Computed values

Nb2In (I4/mmm), In(Nb)^{0} defect, niobium-rich, 27 atoms/cell
functional: SG4
remark: doubtful: it includes the strain energy of another functional's geometry
formation energy E_f: 0.4 eV